Task: estimate the r2SCAN on HSE06 geometries result for a complex of a substitutional gold atom and a substitutional gallium atom (Au_{Si}–Ga_{Si}) in Si (q = +1, S = 1/2, approximate Cs symmetry).
Answer: net spin magnetization summed over all Au sites 0.15 electrons, net spin magnetization summed over all Ga sites 0.01 electrons and net spin magnetization summed over all Si sites 0.84 electrons

Task: estimate the harmonic transition-state theory on rev-vdW-DF2 result for the elementary step CH3OH* → CH3O* + H* on Ir(211) precovered with 1.6 cyclopentadienyl groups per nm² (slab area 1.82 × 10⁻¹⁴ cm² per cell) (remark: this method missed its lab check on clean surfaces' barriers; any barrier to entering the layer is left out).
Answer: log10 of the reactive uptake coefficient at 300 °C, excluding site blocking by the layer -0.3

Q: What does HSE06 on r2SCAN geometries give for an O atom (bonded to 3 Ga; 3.32 Å from the defect) at interstitial H (charge -1; as H on metal; nearest metals Ga at 1.6 Å, In at 2.3 Å, Ga at 3.0 Å, In at 3.1 Å and Ga at 3.2 Å) in a-In-Ga-O (cation ratio In:Ga = 1:5) (remark: such values missed their lab check; a learned potential made the glass; usually not the lowest form at this charge)?
A: The C_Q(¹⁷O) is 4.89 MHz.

Task: estimate the GGA-PBEsol result for B1 MgO in which 2 Mg atoms are replaced by Li and 2 O atoms by F, in 16 formula units (lowest arrangement found, stress-free, space group Fmmm, pseudocubic axes a ≤ b ≤ c, single domain at 0 K and fixed strain) (remark: the same calculation in r2SCAN+rVV10 missed its lab check; r2SCAN+rVV10 misses the rise in permittivity seen in real (Be,Mg)O films).
Answer: average static permittivity ⟨ε_s⟩ 10.0, ε_s along a 10.4, zero-frequency dielectric constant for E ∥ b 9.88 and static relative permittivity along the c axis 9.88

Q: What does r2SCAN+rVV10 give for aniline adsorbed on α-quartz SiO2(10-10) with 7.6 vicinal silanols per nm² (coverage 0.76 per nm², intact)?
A: The shortest donor-H-to-acceptor distance in O-H···N hydrogen bonds from the surface is 1.58 Å, the largest C-N bond length change upon adsorption is 0.034 Å and the largest N-H bond length change upon adsorption is 0.010 Å.

Task: estimate the binary-encounter-Bethe (BEB) theory on G0W0 levels//ωB97X-D3(BJ) result for gaseous RhF(NH2) (name: amidofluororhodium) (remark: not checked against measurements; a ground state's spin is unsure).
Answer: total electron-impact ionization cross section at 70 eV 10.0 Å², total electron-impact ionization cross section at 100 eV 10.1 Å², total electron-impact ionization cross section at 200 eV 8.57 Å², total electron-impact ionization cross section at 500 eV 5.34 Å² and total electron-impact ionization cross section at 1000 eV 3.31 Å²

Q: What does binary-encounter-Bethe (BEB) theory on G0W0 levels//ωB97X-D3(BJ) give for gaseous LaCl2(NHtBu) (name: (tert-butylamido)dichlorolanthanum) (remark: not checked against measurements)?
A: The total electron-impact ionization cross section at 10 eV is 0.188 Å², the total electron-impact ionization cross section at 12 eV is 1.30 Å², the total electron-impact ionization cross section at 15 eV is 4.84 Å², the total electron-impact ionization cross section at 20 eV is 11.0 Å², the total electron-impact ionization cross section at 30 eV is 19.3 Å² and the total electron-impact ionization cross section at 50 eV is 25.9 Å².

Task: estimate the PBEsol on HSE06 geometries result for a complex of an oxygen vacancy defect and an oxygen vacancy defect (v_{O}–v_{O}) in zircon-type ZrSiO4 (charge -1, spin 1/2, about C2 symmetry, nucleus: Si with 3 O at 1.68 to 1.69 Å, 3.32 Å from the atom with the most spin, mean of 2 alike) (remark: this charge is never the stable one; the isotropic part lacks core polarization).
Answer: isotropic hyperfine constant a(²⁹Si) 35.3 MHz and anisotropic part b of the silicon-29 hyperfine interaction (where A∥ = a + 2b) 1.70 MHz

Q: What does rev-vdW-DF2 give for the reaction Ta((CH3)3CN)(N(CH3)2)N* → Ta((CH3)3CN)N* + N(CH3)2* on N-terminated ε-TaN(10-11)?
A: The Ta-N bond length in the transition state (breaking bond) is 2.85 Å, the imaginary frequency of the transition state (magnitude, rigid slab) is 114 cm^-1, the Q_ads^TS (Bader, net) is -0.90 e and the zero-point energy correction to the forward activation energy is -0.03 eV.

Task: estimate the HSE06 result for a technetium-on-magnesium substitution (Tc_{Mg}) in MgO (charge +2, spin 3/2, about Oh symmetry, nucleus: Tc with 6 O at 2.02 Å, part of the defect and with the most spin) (remark: not checked against measurements).
Answer: quadrupole coupling constant C_Q of ⁹⁹Tc 0.00 MHz

Task: estimate the r2SCAN with semicore states result for an O atom (bonded to 3 In at 2.08 to 2.17 Å) in amorphous In-Ga-Zn-O (In:Ga:Zn = 3:1:1) (defect-free, melt-quenched sample 5) (remark: such values missed their lab check; a learned potential made the glass).
Answer: C_Q(¹⁷O) 4.99 MHz

Task: estimate the PBEsol on HSE06 geometries result for Sn on Ge's site next to a vacancy of Si in zinc-blende SiGe [F-43m] (an ordered alloy, charge -1, spin 1/2, about Cs symmetry, nucleus: Sn with 3 Si at 2.73 Å and 3 Ge at 2.94 to 3.02 Å, part of the defect, 3.02 Å from the atom with the most spin) (remark: sensitive to the k-mesh).
Answer: Voronoi atomic spin population ρ 0.013 electrons

Q: What does LAK on r2SCAN geometries give for an O atom (bonded to 3 Ga at 1.82 to 1.95 Å) in amorphous Ga2O3 (a-Ga2O3) (defect-free, melt-quenched sample 5) (remark: such values missed their lab check; a learned potential made the glass)?
A: The C_Q(¹⁷O) is 6.15 MHz.

Q: What does optB88-vdW//rev-vdW-DF2 give for CH2C adsorbed on (110)-oriented, Al/Rh-terminated RhAl after prior adsorption of 4.9 AlCl per nm² (slab area 1.01 × 10⁻¹⁴ cm² per cell) (remark: the same calculation in rev-vdW-DF2 missed its lab check on clean surfaces)?
A: The formation energy with CH4(g) and H2(g) as reference states is 2.85 eV and the change in adsorption energy relative to the clean surface (positive = weaker binding) is 0.21 eV.

Task: estimate the ωB97M-V/SMD//B3LYP-D4 result for the second intermediate in the aqueous cleavage of the Si-O bond of SiF3-OSiH3 (a cluster model of SiO2) by HF2⁻ (4 further explicit waters, etchant at 1 mol/L, associative path; at this point: adduct).
Answer: Wiberg bond order (WBO) of the silicon–oxygen bond to the leaving group 0.40, charge of the central Si in Knizia's intrinsic atomic orbital scheme 2.00 e and charge of the departing O atom in the intrinsic atomic orbital basis -0.86 e

Task: estimate the RPBE//rev-vdW-DF2 result for the reaction Ti(CH3CH(CH3)O)(CH3C(CH3)O)* → Ti(CH3CH(CH3)O)* + CH3C(CH3)O* on Si/Ti-terminated Ti5Si3(0001) (remark: this method puts whole depositions too far uphill; the program warned about an electronic state).
Answer: energy change of the surface reaction, each species adsorbed on its own -0.05 eV